DFT results

Compound & Symmetry & Functional & Calculated E_gap [eV] & experimental value \\
\hline
CuAlSn₂As₄ & I4̄, tetragonal & r2SCAN & 0.17 & - \\
MnCo₂CuAl₄ & Cmmm, orthorhombic & r2SCAN & 0.00 & - \\
CdTeS3 & P21/c & HSE06 & 2.72 & - \\
AgBI4 & I-4 & HSE06 & 3.83 & - \\
BaLaGaReO6 & P-43m & HSE06 & 2.25 & - \\
AlB₄O₇F & Pmmn, orthorhombic & r2SCAN & 5.70 & - \\
CeTh₂P₂N₂ & R3̄m, rhombohedral & HSE06 & 1.57 & - \\
Te₂S₅ & P2₁2₁2₁, orthorhombic & r2SCAN & 1.66 & - \\
Ba₃RuO₅ & Pnma, orthorhombic & r2SCAN & 0.96 & - \\
Fe₂TiO₄ (ferrous orthotitanate) & P2/c, monoclinic & r2SCAN+U & 1.76 & Fe2TiO4 (Fd-3m): band gap 2.12 eV \\
SiCO₄ & C2, monoclinic & r2SCAN+rVV10 & 6.46 & - \\
MgBe₆C₂N₂ & I4/mmm, tetragonal & HSE06 & 2.67 & - \\
MgBe₈P₆ & P2₁/m, monoclinic & HSE06 & 1.47 & - \\
LaYMo2N6 & Pbcn & r2SCAN & 2.32 & - \\
LaRuF₇ & P1̄, triclinic & r2SCAN+rVV10 & 0.86 & - \\
Co₃O₂(TeO₃) & P1, triclinic & r2SCAN+U+rVV10 & 1.91 & - \\
Zn5Fe5GaGeS16 & P1 & HSE06 & 1.12 & - \\
BiCrBPTe₆ & R3, rhombohedral & r2SCAN+rVV10 & 0.92 & - \\
VCrB₂ & P2₁/m, monoclinic & r2SCAN & 0.00 & - \\
YV₅Co₃ & P3m1, trigonal & r2SCAN & 0.00 & - \\
VBe₁₂ (vanadium dodecaberyllide) & I4/mmm, tetragonal & r2SCAN & 0.00 & band gap 0 eV (a metal, no gap) \\
CoAlO₃ & P6₃/mmc, hexagonal & r2SCAN & 1.95 & - \\
K2TiSe3 & Cmc21 & r2SCANh & 1.73 & - \\
K₂I₃Cl & R3̄m, rhombohedral & HSE06 & 2.31 & - \\
Ca₂Mg₂OF₆ & Fd3̄m, cubic & HSE06 & 5.76 & - \\
BiNbO₄ (bismuth orthoniobate) & R3, rhombohedral & SCAN & 3.48 & BiNbO4 (phase not stated): band gap 2.6 eV \\
RuIr₂O₇ & Immm, orthorhombic & r2SCAN+rVV10 & 0.00 & - \\
Pd₃Sc₂S₆ & P6₃/mmc, hexagonal & HSE06 with spin-orbit coupling & 1.51 & - \\
MgB12H10 & Imma & HSE06 & 5.35 & - \\
Cs4VS5 & C2/m & r2SCAN & 1.42 & - \\
Li₄SnTeSe₃ & Aea2, orthorhombic & HSEsol & 2.20 & - \\
CuMnTeO₆ & Pna2₁, orthorhombic & r2SCAN+U & 1.17 & - \\